DFT results

Q: What does harmonic transition-state theory on r²SCAN+rVV10//rev-vdW-DF2 give for the reaction Si₃H₈* → SiH₃SiH₂SiH₂* + H* on Ru/Si-terminated CsCl-type RuSi(110) precovered with 12.3 F per nm² (0.97 nm² surface supercell) (remark: the same calculation in rev-vdW-DF2 missed its lab check on clean surfaces' barriers; the surface itself rearranges; the layer rearranges into a lower form than its reference; an adsorbed state may be short-lived; it may split as it lands; the layer has a lower arrangement that the search missed; counts from the reactant's rearranged layer; may include a further rebuilding of the surface)?
A: The log10 of the forward rate constant in s⁻¹ at 200 °C is 8.5, the log10 of the forward rate constant in s⁻¹ at 300 °C is 9.3 and the log10 of the forward rate constant in s⁻¹ at 400 °C is 9.8.

Task: estimate the harmonic transition-state theory on rev-vdW-DF2 result for the reaction Al(CH3)3* → Al(CH3)2* + CH3* on Al/Sc-terminated Al3Sc(111) precovered with 2.5 Me-amd per nm² (2.03 nm² cell, Me-amd: N,N'-dimethylacetamidinate) (remark: this method missed its lab check on clean surfaces' barriers; the layer rearranges into a higher form than its reference, and a lower one may exist; the barrier may be too high, as the path starts above the reactants' lowest state; the surface itself rearranges).
Answer: log10 of the forward rate constant in s⁻¹ at 200 °C 4.1, log10 of the forward rate constant in s⁻¹ at 300 °C 5.4 and log10 of the forward rate constant in s⁻¹ at 400 °C 6.4

Q: What does harmonic transition-state theory on RPBE//rev-vdW-DF2 give for the reaction Rh(MeCp)(chd)* → Rh(cyclo[C(CH2)CHCHCHCH])(chd)* + H* on Rh(111) precovered with 7.6 CO per nm² (1.57 nm² cell, chd: 1,3-cyclohexadiene) (remark: may be too fast, as any rise to the separated fragments isn't counted; the reactant is unbound in this method, so this means little)?
A: The log10 of the forward rate constant in s⁻¹ at 200 °C is 8.7, the log10 of the forward rate constant in s⁻¹ at 300 °C is 9.4 and the log10 of the forward rate constant in s⁻¹ at 400 °C is 9.9.

Q: What does harmonic transition-state theory on optB88-vdW//rev-vdW-DF2 give for N₂O* dissociation to NO* and N* on Ir(111) with 1.9 preadsorbed methylcyclopentadienyl groups per nm² (1.61 nm² surface supercell) (remark: the same calculation in rev-vdW-DF2 missed its lab check on clean surfaces' barriers; the barrier may be too high, as the path starts above the reactants' lowest state)?
A: The log10 of the forward rate constant in s⁻¹ at 200 °C is 6.5, the log10 of the forward rate constant in s⁻¹ at 300 °C is 7.7, the log10 of the forward rate constant in s⁻¹ at 400 °C is 8.5, the log10 of the reverse reaction rate per site in s⁻¹ at unit coverages and 300 °C is -0.5 and the log10 γ (reaction probability per gas-phase collision with the surface, no blocking by the layer, 300 °C) is -1.0.

Task: estimate the harmonic transition-state theory on rev-vdW-DF2 result for the reaction MoF₅* → MoF₄* + F* on Si-terminated tetragonal MoSi₂(112) precovered with 6.5 CH₃ per nm² (1.24 nm² surface supercell) (remark: this method missed its lab check on clean surfaces' barriers; the surface itself rearranges; the layer rearranges into a higher form than its reference, and a lower one may exist; the layer has a lower arrangement that the search missed; the saddle has no imaginary mode on a rigid slab; may include a further rebuilding of the surface; may be too fast, as any rise to the separated fragments isn't counted).
Answer: log10 of the forward rate constant in s⁻¹ at 200 °C 9.0, log10 of the forward rate constant in s⁻¹ at 300 °C 9.6 and log10 of the forward rate constant in s⁻¹ at 400 °C 10.0

Q: What does harmonic transition-state theory on rev-vdW-DF2 give for the reaction Hf(NH2)Cp2Cl* → Hf(NH2)Cp2* + Cl* on Hf/N-terminated HfN(100) (remark: this method missed its lab check on barriers)?
A: The log10 of the forward rate constant in s⁻¹ at 200 °C is 9.9, the log10 of the forward rate constant in s⁻¹ at 300 °C is 10.3 and the log10 of the forward rate constant in s⁻¹ at 400 °C is 10.7.

Q: What does harmonic transition-state theory on r²SCAN+rVV10//rev-vdW-DF2 give for the transfer of N(CH₃)₂ from adsorbed Al(N(CH₃)₂)Cl to the Al-terminated Ni₂Al₃(10-11) surface leaving adsorbed AlCl (remark: the same calculation in rev-vdW-DF2 missed its lab check on barriers)?
A: The log10 of the forward rate constant in s⁻¹ at 200 °C is 3.6, the log10 of the forward rate constant in s⁻¹ at 300 °C is 5.3, the log10 of the forward rate constant in s⁻¹ at 400 °C is 6.4 and the log10 of the reverse reaction rate per site in s⁻¹ at unit coverages and 300 °C is 4.1.

Q: What does harmonic transition-state theory on optB88-vdW//rev-vdW-DF2 give for the reaction CH3CH2CH2N(CH3)CH3* → CH3CHCH2N(CH3)CH3* + H* on Ni/Si-terminated NiSi(010) (axes b < a < c) (remark: the same calculation in rev-vdW-DF2 missed its lab check on barriers)?
A: The log10 of the forward rate constant in s⁻¹ at 200 °C is 2.5, the log10 of the forward rate constant in s⁻¹ at 300 °C is 4.1, the log10 of the forward rate constant in s⁻¹ at 400 °C is 5.3, the log10 of the reverse reaction rate per site in s⁻¹ at unit coverages and 300 °C is -0.9 and the log10 of the reaction probability per incident gas molecule at 300 °C is -2.8.